Q: What does B3LYP-D4/C-PCM with 12 explicit outer waters give for [Hf(HPO4)2(OH)(H2O)2]- (solvent: water) (pentagonal bipyramidal, singlet, ligand bound by 4 phosphoryl O, protonated at phosphoryl O ×2; ligand, in any protonation state: phosphate)?
A: The average Hf–O(phosphoryl) bond length is 2.198 angstrom, the average Hf–O distance to the hydroxo ligands is 2.003 angstrom, the mean Hf–O(water) bond distance is 2.253 angstrom, the number of solute–H···OH₂ hydrogen bonds to the outer waters is 7 and the number of H-bonds accepted by the solute from the outer waters is 11.